Calculated properties

The reaction O-Ti(OEt)3* + H2O → O-Ti(OH)(OEt)2* + EtOH (co-reactant's ligand exchange; following O-H* + Ti(OEt)4 → O-Ti(OEt)3* + EtOH; the grafted Ti is bonded to one O of the surface) on α-cristobalite SiO₂(101) at a hydroxyl coverage of 4.9 nm⁻² (one OH per silanol Si) (1.63 nm² cell) was studied in HSE06-D3(BJ)//r2SCAN+rVV10 with a ωB97M-V cluster correction (remark: not checked against measurements), where its E(pre-reaction complex) − E(surface) − E(gas-phase reactant) equals -0.68 eV, its overall reaction energy ΔE (isolated reactants → isolated products) equals 0.32 eV, its ΔE (separated reactants → adsorbed products, before desorption) equals -0.59 eV and its desorption energy of the gas-phase product equals 0.91 eV.
Within HSE06 ΔSCF on r2SCAN geometries, an In atom (with a share of the trapped electrons; neighbours O at 2.16, 2.19, 2.48 and 2.56 Å; nearest metal Ga at 2.61 Å; 1.82 Å from the defect) at an O vacancy with one H 3.2 Å away (charge -1; as H on metal; the missing O was bonded to 3 Ga; the metals nearest to the vacant site are Ga at 1.6 Å, In at 1.8 Å, Ga at 2.1 Å, Ga at 3.1 Å and Ga at 3.4 Å) in amorphous In-Ga oxide (In:Ga = 1:5) (remark: not checked against measurements; a learned potential made the glass; metals trap two of the electrons, and in HSE06 such forms are almost never as stable as charge +1; without the cell's charged background, about 0.2 eV higher per unit of positive charge) is found to have an In 3d binding energy relative to the average for indium in the defect-free film of -0.66 eV.
Within r2SCAN+rVV10, bare Ru(101̄0) following bromine adsorption, 2.2 × 10¹⁴ cm⁻² Br added (0.92 nm² cell) (remark: from a provisional projection; its electronic state is in doubt; r2SCAN+rVV10's magnetism here may be an artefact) is found to have an initial-state average ICOHP of the back bonds to Ru left unbroken, for surface Ru that gains 1 added Br neighbours of -1.64 eV and an average back-bond ICOHP to Ru after surface modification (unbroken bonds, surface Ru with 1 added Br) of -1.56 eV.
Mo₃Si thermal ALD on Mo₃Si(110), Si-terminated, Mo((CH₃)₃CN)2(N(CH₃)₂)2 dose followed by Si₃H₈ dose (doses: 10 Pa for 2 s then 100 Pa for 10 s, with 5 s purges) was studied in a mean-field microkinetic model on r2SCAN+rVV10//rev-vdW-DF2 (worse than guessing on published processes) (remark: this model missed its lab check; growth from the precursor alone may be false; the model has no sink for the precursor's carbon, so any that stays limits growth; saturation is unsure, as dense layers rebuild the surface; no growth of Mo3Si, with solid Si3N4 favoured; that may be false, as this functional puts deposition too far uphill), where its net growth per cycle (GPC) of Mo at 300 °C equals 0.021 atoms/nm² and its net growth per cycle (GPC) of Si at 300 °C equals 0.042 atoms/nm².
The oxygen–tungsten complex (Oᵢ–W_Hf) in ordered Hf₀.₅Zr₀.₅O₂ (Pc, No. 7) (polar orthorhombic phase, Hf and Zr in alternate (001) planes, charge -1, spin 1/2, about C1 symmetry, nucleus: O with 1 W at 1.85 Å and 2 Zr at 2.30 to 2.38 Å, part of the defect, 1.85 Å from the atom with the most spin) was studied in HSE06 hybrid DFT, where its smallest-magnitude principal value of the ¹⁷O hyperfine tensor equals 0.15 MHz, its ¹⁷O A-tensor eigenvalue of intermediate magnitude equals 2.08 MHz, its principal component of A(¹⁷O) with the largest absolute value equals 7.08 MHz and its A_iso^core(¹⁷O) equals -2.55 MHz.
a short-circuited Rh(111)/Hf₀.₅Zr₀.₅O₂(111)/Rh(111) capacitor with the film in the ferroelectric Pca2_1 phase (6 cation planes thick, ordered alloy, fcc Rh strained to fit the film, abrupt single-domain model, polarization counted from cubic fluorite, with 1/2 O removed for each outermost cation at its top interface) was studied in TASK on r2SCAN+rVV10 geometries (remark: not checked against measurements), where its polarisation-induced change in mean electron barrier Δφn (both interfaces, up state minus down state) equals -0.04 eV.
Ni at the Σ7 (321)[-111] symmetric tilt grain boundary in fcc Cu (substituting for Cu, 1.05 solute atoms per nm²) was studied in r2SCAN + Landauer transport (remark: this method missed its lab check on pure metals' clean boundaries; the solute hardly binds there; the solute's site lies off the boundary plane; may not be converged), where its solute-induced increase in specific grain boundary resistance equals 0.012 fΩ m², its RA equals 0.169 fΩ m², its mean electron reflectivity equals 16.2 % and its area-normalised Landauer conductance, G/A equals 0.9591 ×10¹⁵ S/m².
Within r2SCAN meta-GGA, vacancy-mediated migration of gallium in cobalt disilicide (CoSi₂) (Fm3̄m, No. 225) (on Si's site, paired with a vacancy of Si) (remark: not checked against measurements; a structure wasn't relaxed in its final electronic state) is found to have a solute–vacancy binding energy (positive = attractive) of 0.09 eV.
Within r2SCAN meta-GGA, an O atom (bonded to 1 Ga and 3 Zn; 3.89 Å from the defect) at an O vacancy (charge +2; the missing O was bonded to 1 Ga and 3 Zn; nearest metals Zn at 2.5 Å, Zn at 2.7 Å, Zn at 2.8 Å, Zn at 2.9 Å and Ga at 3.0 Å) in amorphous GaZnO_x (Ga/Zn = 1/2) (remark: such values missed their lab check; a learned potential made the glass; includes a lasting rearrangement of the glass) is found to have a ¹⁷O quadrupole coupling C_Q (eQV_zz/h) of -3.49 MHz and a ηQ of 0.56.
SiH₂Cl adsorbed on silicon-terminated IrSi(011) (lattice axes b < a < c) with a precoverage of 19.1 Ir per nm² (1.57 nm² cell) was studied in r2SCAN+rVV10//rev-vdW-DF2 (remark: the same calculation in rev-vdW-DF2 missed its lab check on clean surfaces; an adsorbed state may be short-lived), where its formation energy w.r.t. SiH₄(g) + HCl(g) + H₂(g) equals -2.78 eV and its change in adsorption energy relative to the clean surface (positive = weaker binding) equals -0.08 eV.
Within RPBE, a Si dangling bond back-bonded to three Si atoms near the Al₂O₃/Si(001) interface (0.5 Å into the Si from interface 2, the lower (001) face of Si against Al2O3, total charge 0, reaction: Si-H + H′2 → Si-H′ + HH′) (remark: one path at one site in one model; the same calculation in HSE06 missed its lab check) is found to have a ΔEIS relative to a lone neutral passivated DB and H₂ gas of 0.41 eV, a ΔETS relative to a lone neutral passivated DB and H₂ gas of 2.83 eV and an energy of the reaction end point, taking the isolated charge-neutral passivated site plus H₂(g) as zero of 0.49 eV.
gaseous Ge(OMe)2 (name: dimethoxogermanium) was studied in binary-encounter-Bethe (BEB) theory on G0W0 levels//ωB97X-D3(BJ) (remark: not checked against measurements), where its total ionisation cross section σ_ion for 10 eV electrons equals 0.0160 Å², its total ionisation cross section σ_ion for 12 eV electrons equals 0.541 Å², its total ionisation cross section σ_ion for 15 eV electrons equals 1.80 Å², its total ionisation cross section σ_ion for 20 eV electrons equals 4.58 Å², its total ionisation cross section σ_ion for 30 eV electrons equals 8.69 Å² and its total ionisation cross section σ_ion for 50 eV electrons equals 12.2 Å².
A substitutional palladium impurity in carbon (C) (Fd3̄m, No. 227) (charge -1, spin 3/2, about Td symmetry, nucleus: C with 3 C at 1.49 Å and 1 Pd at 1.87 Å, 1.87 Å from the atom with the most spin, mean of 4 alike) was studied in PBEsol on HSE06 geometries, where its isotropic ¹³C hyperfine coupling constant equals 6.36 MHz, its ¹³C anisotropic hyperfine parameter b (A∥ = a + 2b) equals 12.0 MHz and its integrated spin magnetization in the atom's Voronoi volume equals 0.306 electrons.
The etch step (*Ge)GeHCl2 → *GeCl + GeHCl(g) (GeHCl leaving) on Ge(111) surface with each topmost Ge atom bonded to one H atom (1.25 nm² cell) was studied in rev-vdW-DF2//r2SCAN+rVV10 (remark: r2SCAN+rVV10 missed its lab check on barriers; a lower path may exist; the saddle may be that of another motion), where its reaction barrier height equals 1.13 eV, its reverse activation energy from an intermediate equals 0.37 eV and its maximum energy increase from any state to any later state along the reaction path, counting desorption equals 1.50 eV.
Within r2SCAN+rVV10, a shorted capacitor of polar (Pca21) HfO2 (001) between B-ended TiB2(0001) electrodes (8 cation planes thick, AlB2-type TiB2 strained to fit the film, abrupt single-domain model, polarization counted from cubic fluorite) (remark: not checked against measurements) is found to have a normal component of the electric field within the film (negative if directed against the polarisation) of 4.9 MV/cm.
Within rev-vdW-DF2, CH3 adsorbed on Al/Ni-terminated NiAl(110) precovered with 3.2 PF3 per nm² (0.94 nm² cell) (remark: this method missed its lab check on clean surfaces) is found to have a binding energy to the surface (negative if bound) of -1.75 eV and a change in adsorption energy relative to the clean surface (positive = weaker binding) of -0.07 eV.
Within r2SCAN meta-GGA, Na migration by the vacancy mechanism in ZrC (Fm-3m) (on Zr's site, paired with a vacancy of Zr) (remark: not checked against measurements) is found to have a solute–vacancy binding energy (positive = attractive) of 2.85 eV.
Within DD-PBE0 on r2SCAN geometries, an excess Sb atom in a SiC:H dielectric with 42% H (charge -1, Fermi level at mid-gap, mean over cells' lowest sites) (remark: not checked against measurements; the glass is a bond-switching model) is found to have a formation energy with μ_Sb set to the energy of an isolated Sb atom of -0.06 eV.
Within harmonic transition-state theory on rev-vdW-DF2, ScCl₃* dissociation to ScCl₂* and Cl* on the Al/Sc-terminated Al₃Sc(111) surface at a preadsorbed CH₃ coverage of 8.6 nm⁻² (1.16 nm² cell) (remark: this method missed its lab check on clean surfaces' barriers; the layer rearranges into a higher form than its reference, and a lower one may exist; only an estimate, as no saddle converged; may be too fast, as any rise to the separated fragments isn't counted) is found to have a log10(kf/s⁻¹) at 200 °C of -5.5, a log10(kf/s⁻¹) at 300 °C of -2.5 and a log10(kf/s⁻¹) at 400 °C of -0.3.
Pca2_1 Hf₀.₅Zr₀.₅O₂:(Al,Ti) with 6.25% Al and 3.12% Ti on the cation sublattice and 1.56% charge-compensating V_O on the O sublattice (stress-free, one quasi-random Zr15Hf14Al2TiO63 cell, uniform polarization reversal with oxygen crossing the cation planes, through Pbcm) was studied in DFT (PBEsol) (remark: the same calculation in r2SCAN+rVV10 missed its lab check; real films switch at far lower fields), where its intrinsic coercive field from max. dE/dP along the path, forward switching equals 16.5 MV/cm and its intrinsic Ec from the steepest slope of the path (backward) equals 14.9 MV/cm.
A C atom (bonded to 3 H and C) of intact adsorbed EtSH on bare (112̄0) face of 4H-SiC (coverage 0.93 per nm²) was studied in r2SCAN ΔSCF on r2SCAN+rVV10 geometries (remark: its lab check passed, but had no case like this; at best metastable, as a reacted form is lower), where its BE(C 1s) relative to E_vac of the surface prior to adsorption (single-line experimental calibration) equals 290.68 eV, its EB(C 1s) − EB(substrate C 1s) equals 2.88 eV, its C 1s initial-state shift vs. the substrate line equals 0.99 eV and its final-state (screening) contribution to the C 1s binding energy shift from the substrate line equals 1.89 eV.
Within DFT-LDA, a bilayer of GaSe-type Ga2SSe (S-Ga-Ga-Se from the bottom) on GaSe midway between AbbA BaaB and AbbA CbbC stacking (sites lettered from the bottom, anions in capitals, strained to a common lattice) (remark: not checked against measurements) is found to have an E − E(AbbA BaaB) of 13.83 meV per unit cell, a vdW gap d_vdW (atomic plane to atomic plane) of 3.189 Å and a potential step (top vacuum minus bottom vacuum) of 208.3 mV.
O vacancy in amorphous In–W–Zn–O with a cation ratio In:W:Zn of 3:1:2 (Fermi level at the conduction band minimum, against ½O2) was studied in r2SCAN meta-GGA (remark: a learned potential made the glass; not checked against measurements; single trapped electrons weren't searched, and may be lower in hybrids; some of its traps are shallow in r2SCAN, and may ionise in a larger cell; at some sites another trap is over 1 eV lower), where its std. dev. of formation energy over sites, q = 0 equals 0.46 eV.
the insertion SiH(CH₃)₃(g) + SiHCl(g) → CH₃SiH(CH₃)SiHClCH₃(g) was studied in transition-state theory with Eckart tunneling on PW6B95-D3(BJ)//ωB97X-D3(BJ) (remark: the same calculation in ωB97M-V missed its lab check on rates; may be far slower at low pressure), where its log₁₀ of the second-order rate constant (cm³ molecule⁻¹ s⁻¹) in the infinite-pressure limit at 100 °C equals -23.3, its log₁₀ of the second-order rate constant (cm³ molecule⁻¹ s⁻¹) in the infinite-pressure limit at 200 °C equals -21.6, its log₁₀ of the second-order rate constant (cm³ molecule⁻¹ s⁻¹) in the infinite-pressure limit at 300 °C equals -20.4 and its log₁₀ of the second-order rate constant (cm³ molecule⁻¹ s⁻¹) in the infinite-pressure limit at 400 °C equals -19.5.
An F atom (in F2S; bonded to S; F-S 1.63 Å) of reacted SF4 (split into F2S (on Ni) and 2 × F (on Si)) on NiSi(010) (clean surface, Pnma indexing, b = shortest axis) (coverage 0.89 per nm²) was studied in r2SCAN on r2SCAN+rVV10 geometries (remark: the thin slab distorts; the surface is metastable, as it has a lower form; other products may be lower), where its ground-state Bader charge of F equals -0.64 e, its F Bader charge (core-hole state, incl. hole charge) equals 0.01 e and its screening electrons gained by the adsorbate with the core hole (Bader count, which overstates charge transfer) equals 0.80.
Within r2SCAN+rVV10, the reaction AsH2C(CH3)3(g) → AsHC(CH3)3* + H* (dissociative adsorption; AsHC(CH3)3 goes to the Ga atom and H to the As atom) at two bonded surface atoms (bare Ga and bare As) on clean (2×2)-reconstructed GaAs(111)A surface (1.66 nm² cell) is found to have a d(As–Ga) at the TS (bond formed) of 2.49 Å, a d(H–As) at the TS (bond formed) of 1.75 Å, a TS bond length of the As–H bond that is cleaved of 1.90 Å and a minimum possible magnitude of the imaginary frequency at the saddle point of 760 cm⁻¹.
Within CCSD(T)//ωB97X-D3(BJ), the gas-phase dissociative ionization e⁻ + AlBr3(PMe3) → AlBr2(PMe3)⁺ + Br + 2 e⁻ (remark: not checked against measurements) is found to have a thermodynamic threshold (T = 0 K) of 10.16 eV.
Within r2SCAN meta-GGA, a Ga atom (neighbours O at 1.84, 1.86 and 1.87 Å; H at 1.62 Å; nearest metal Zn at 3.04 Å; 1.62 Å from the defect) at an O vacancy holding one H (charge -1; as H on metal; the missing O was bonded to 2 Ga and 1 Zn; nearest metals Ga at 1.6 Å, Zn at 2.0 Å, Ga at 2.9 Å, Zn at 3.0 Å and Zn at 3.3 Å) in amorphous GaZnO_x (Ga/Zn = 1/5) (remark: such values missed their lab check; a learned potential made the glass; metals trap two of the electrons, and in HSE06 such forms are almost never as stable as charge +1; the sign means little, as η is near 1) is found to have a C_Q (e²qQ/h) of ⁷¹Ga of -9.2 MHz and a ηQ of 0.89.
a normal Ge-Ge bond near the interface between nitrided GeO₂ and Ge(001) (1.1 Å into the Ge from interface 2, total charge 0, reaction: among the atoms of Ge-Ge + NH3, a step that breaks Ge-N, Ge-Ge and N-H and forms Ge-H, Ge-H, Ge-O and Ge-N) was studied in r2SCAN+rVV10 (remark: one path at one site in one model; an end point may not be fully relaxed; not checked against measurements), where its energy of the final state with respect to the neutral site plus free NH₃ equals 0.99 eV.
the aqueous oxidation of the Si-Sb bond of Si(OH)3-SbH2 (a cluster model of antimony-doped silicon) by HO2⁻ (3 further explicit waters, etchant at 1 mol/L, multistep oxidation) was studied in ωB97M-V/SMD//B3LYP-D4 (remark: this method missed its lab check; the change with temperature is unreliable), where its ΔG‡ at 80 °C (maximum rise in G from the reactants or any prior minimum) equals 37.4 kJ mol⁻¹ and its log10 of the Eyring rate constant per bond (s⁻¹) at 80 °C and 1 M etchant equals 7.3.
The reaction Si-N + CH3OH → Si-OCH3 + H-N of one molecule with one Si-N bond in amorphous-phase Si₂N₂O (at one 1.73 Å bond picked for a low transition state, with the attacked Si bonded to 1 O and 3 N, and the leaving N to 3 Si at angles of 93° and 156° to the bond, in the product) was studied in r2SCAN+rVV10 (remark: a learned potential made the glass; the attacked bond doesn't fully break), where its Bader charge on the attacked Si atom equals 3.14 e, its leaving N Bader charge equals -2.03 e, its net atomic charge of the molecule's O from Bader analysis equals -1.43 e and its Bader charge on the transferred H atom equals 0.47 e.
A nitrogen–aluminum divacancy (V_N–V_Al) in wurtzite aluminum nitride (net spin 1 μB at charge +3 and 0 μB at charge +2, in a metastable form at charge +2) was studied in r2SCAN meta-GGA (remark: the spin is unsure; may be a broken-symmetry spin state; one charge would lose its carrier to a band; such values missed their lab check), where its Franck–Condon shift dFC in charge state +3, from the geometry of charge state +2 equals 0.57 eV, its Huang–Rhys factor for lattice relaxation after the charge-state change +2 → +3, evaluated in charge state +3 equals 8.8, its effective vibrational energy ħΩ of the charge +3 state along the +3/+2 configuration coordinate equals 53 meV, its Franck–Condon shift dFC in charge state +2, from the geometry of charge state +3 equals 0.55 eV, its Huang–Rhys factor for lattice relaxation after the charge-state change +3 → +2, evaluated in charge state +2 equals 8.6 and its effective vibrational energy ħΩ of the charge +2 state along the +3/+2 configuration coordinate equals 52 meV.